First-principles data

RbTlClBr (P4/mmm), neutral Rb interstitial, 32-atom cell, from the pure elements by r²SCAN+rVV10 -> E$_{form}$ 0.38 eV
monoclinic Zr$_2$S$_3$Se (#12), atomically thin sheet, 1 layer by r²SCAN+D3(BJ) -> conduction band minimum below the vacuum level 5.20 eV
tetragonal IrNi$_3$CuAl$_5$ (#99) by HISS -> computed E$_g$ 0.00 eV
SrRuSi3 (I4mm), As substituting for Si (4-fold site), 1 in 27 by r2SCAN -> energy of substitution -0.28 eV
rhombohedral Zr$_4$CuC$_2$N (#166), $\mathrm{V_{C}}^{0}$ center, 32-atom cell by r2SCAN (remark: doubtful: the cells may differ in a second way, such as a distortion that only some of them made, so their differences needn't come from the stated change) -> maximum host-atom displacement 0.326 Å
monoclinic Ba$_5$SnS$_6$ (#12) by LDA (remark: doubtful: it includes the strain energy of another functional's geometry) -> formation energy per atom -2.06 eV atom⁻¹
CaHe2ZrF6 (Fm-3m), (110) surface, 6.0 Å film by PBEsol -> surface energy per unit area 0.44 J/m^2
tetragonal NiHfAs$_2$ (#129), (100) surface, 3.8 Å film by r²SCAN+rVV10 -> surface energy per unit area 1.18 J/m^2
tetragonal TaP (#109), $\mathrm{Nb_{Ta}}$ center, 5.56% Nb by r2SCAN -> unit cell dimension a 3.320 Å, lattice constant c 11.45 Å, ⟨d⟩ from the doped site to its 6 NNs 2.535 Å, ΔV$_{atom}$/V$_{atom}$ 0.138 %
monoclinic Cd$_4$S$_3$Se (#8) by PBE0 -> median optical transition energy 7.287 eV
trigonal Rb$_2$YScS$_4$ (#164), (11$\bar{2}$0) surface, 9.8 Å film by PBEsol -> surface energy per unit area 0.60 J/m^2
monoclinic Al$_2$PAs (#12), $\mathrm{V_{As}}^{0}$ center, 32-atom cell, from the pure elements by PBEsol -> E$_{form}$ 1.46 eV
Ti2Nb3N5 (C2/m), (010) surface, 8.6 Å film by HSE06 -> computed E$_g$ 0.00 eV
tetragonal CuFeSe$_2$ (#111) by PBEsol -> average DOS within approximately ±0.4 eV of the Fermi level 0.413 states/eV per atom, largest atomic spin magnetic moment 2.855 Bohr magnetons
monoclinic Y$_4$Co$_4$Ga (#12), (010) surface, 4.0 Å film by HISS (remark: doubtful: it includes the strain energy of another functional's geometry) -> surface energy per unit area 1.19 J/m^2
chalcopyrite CuBSe$_2$ by rMS-RPBEl -> computed max. energy gap near E$_F$ 1.623 eV, computed HOMO-LUMO energy gap ΔE$_{HL}$ 1.623 eV
triclinic La$_6$BiSb$_3$Te$_2$ (#2) by r²SCAN+SOC -> average DOS within approximately ±0.4 eV of the Fermi level 0.383 states/eV per atom
orthorhombic Ca$_2$CdPAs (#36) by HSE06 -> CBM effective mass 0.17 m_0
tetragonal MgCd$_4$S$_5$ (#119), (100) surface, 4.1 Å film by r2SCAN -> surface energy per unit area 0.43 J/m^2
orthorhombic Lu$_2$PdCu (#26) by rMS-RPBEl (remark: doubtful: it includes the strain energy of another functional's geometry) -> formation energy per atom -0.61 eV atom⁻¹
Mg8SiGe3O16 (Pm) by PBEsol -> directional harmonic mean hole mass ⟨1/m$_h$*⟩⁻¹ 2.152 m_0, formation energy referenced to the Pnma phases of Mg$_2$SiO$_4$ and Mg$_2$GeO$_4$ 2.261 meV per atom
ilmenite-type NiTiO$_3$ by N12 (remark: not the ground state) -> largest atomic spin magnetic moment 1.475 Bohr magnetons [experimental value: ordered moment = 2.25 μB (ilmenite, for Ni)]
orthorhombic perovskite LaMnO$_3$, $\mathrm{V_{La}}^{0}$ center, 40-atom cell, from the pure elements by r2SCAN (remark: doubtful) -> E$_{form}$ 7.51 eV
TiTaMn, (110)-oriented film, about 11 Å thick, with Fe for the outermost Mn by HSE06 -> work function 4.28 eV